Compound  System  Functional  Remark  Energy change from the isolated neutral site and gaseous H2 to the final state [eV]
an O vacancy near the interface of amorphous Al2O3 on amorphous In3GaZn2O8  6.7 Å into the amorphous In3GaZn2O8 from interface 2, total charge 0, reaction: the O vacancy + H2 → 2 H on its cations  HISS  one path at one site in one model; an end point may not be fully relaxed; may include a change elsewhere in the stack; the path dips below its end; not checked against measurements  1.64